Crystal & System & Functional & Remark & Result \\
\hline
clean Ru(0001) surface & W atom (in F3W; bonded to 3 F, and to 2 Ru of the surface) of the adsorbed product of the step WF4* → WF3* + F* (earlier: WF6 dissociates at its bond to F, then the fragment gives F to the face), adsorbed at a surface density of 0.99 × 10¹⁴ per cm² & RPBE ΔSCF on r2SCAN+rVV10 geometries & its lab check passed, but had no case like this; its calibration, in a metal, may not carry over; the product may have lower forms; less sure for a transition metal in a compound & binding energy of the W 4f7/2 photoemission line (zero at the Fermi level, calibrated using one measured line) 32.46 eV \\
W(110)/a-Al$_2$O$_3$/W(110) MIM structure with 6.2 added oxygen atoms per nm² & W atom (bonded to 1 O at 2.11 Å and 10 W at 2.63 to 3.19 Å; in the electrode's outer plane) in a stack & PBEsol ΔSCF on r2SCAN geometries & atoms' shifts narrowly missed their lab check; one small model of the interface; the stack has a lower, rebuilt form & tungsten 4f7/2 photoelectron binding energy E$_b$ below the Fermi level, calibrated to one experimental reference line 31.19 eV; E$_B$(W 4f) − mean E$_B$(W 4f, electrode interior) 0.04 eV; W 4f core-level shift in the initial-state approximation, referenced to the mean line inside the electrode 0.19 eV; final-state effect on the tungsten 4f binding energy relative to the average inside the electrode -0.15 eV \\
clean W(110) surface & surface W atom (bonded to 2 H and 10 W, and to 2 C of the adsorbate; 0.2 Å above the adsorbate-free surface's top heavy atom) beside intact adsorbed (2,4-dimethylpentadienyl)(ethylcyclopentadienyl)ruthenium, adsorbed at a surface density of 0.88 × 10¹⁴ per cm² & r2SCAN ΔSCF on r2SCAN+rVV10 geometries & its lab check passed, but had no case like this; partly dissociated, with a bond stretched by over 18% & binding energy of the W 4f7/2 photoemission line (zero at the Fermi level, calibrated using one measured line) 31.63 eV; W 4f7/2 binding energy shift relative to the substrate peak 0.24 eV; initial-state contribution to the W 4f7/2 core-level shift relative to the substrate peak 0.42 eV; final-state contribution to the W 4f7/2 core-level shift relative to the substrate peak -0.18 eV \\
orthorhombic Hf0.5Zr0.5O2 between W(001) electrodes & W atom (bonded to 13 W at 2.65 to 3.29 Å and 1 Hf at 3.47 Å; 1.4 Å into the electrode from the electrode's outer plane that the polarization points towards) in a stack & r2SCAN ΔSCF & atoms' shifts narrowly missed their lab check; one small model of the interface & tungsten 4f7/2 photoelectron binding energy E$_b$ below the Fermi level, calibrated to one experimental reference line 31.00 eV; E$_B$(W 4f) − mean E$_B$(W 4f, electrode interior) 0.03 eV \\